r2SCAN on r2SCAN+rVV10 geometries run on bare CoSi2(111), ending in a Si-Co-Si trilayer, surface Co atom (bonded to 7 Si, and to Al of the adsorbate; 0.6 Å below the adsorbate-free surface's top heavy atom) beside intact adsorbed Al(NMe2)3, coverage 0.91 per nm² finished: ground-state partial charge on Co from Bader analysis = -1.62 e, QTAIM charge of Co in the presence of the core hole, including the hole's charge = -1.26 e
DFT-r2SCAN run on RuSi [Pm-3m], Co on Si's site (remark: a structure wasn't relaxed in its final electronic state) finished: QTAIM atomic charge q(Co) = 0.38 e, local magnetic moment on Co = 1.95 μB, V_rel = -1.0 Å³, minimum Co-Ru distance = 2.57 Å, minimum Co-Si distance = 2.86 Å
DFT-r2SCAN run on zirconium(IV) carbide (ZrC) [Fm-3m], Co diffusion by exchange with a vacancy, replacing zirconium, with a zirconium-site vacancy as its partner finished: Bader charge on Co at the saddle point = 0.65 e, transition-state cobalt magnetic moment = 1.86 μB, saddle-point relaxation volume = -1.4 Å³, d_min(Co-C) at the TS = 1.84 Å
r2SCAN on r2SCAN+rVV10 geometries run on bare monoclinic-phase HfO2 (-111) substrate, Co atom (in C12H10Co2O6; bonded to 5 C and Co, and to O of the surface) of reacted dicobalt hexacarbonyl tert-butylacetylene (rearranged), surface concentration Γ = 0.76 nm⁻² (remark: other products may be lower) finished: ground-state partial charge on Co from Bader analysis = 0.81 e